ordered AlSb<sub>0.75</sub>As<sub>0.25</sub> (P-43m), Zn at an interstitial site, alloy with ordered site occupancies by r²SCAN+rVV10 -> Bader charge of the Zn atom in charge state +2 0.46 e, Bader charge of the Zn atom in charge state +1 0.22 e, Bader charge of the Zn atom in charge state 0 -0.02 e